Calculated properties

adsorbed CH3I on Si-terminated TaSi2(10-12); rev-vdW-DF2; minimum bond length from adsorbed-species iodine to surface tantalum: 2.96 Å; C-H bond length of the adsorbed species: 1.09 Å; C-I bond length of the adsorbed species: 2.19 Å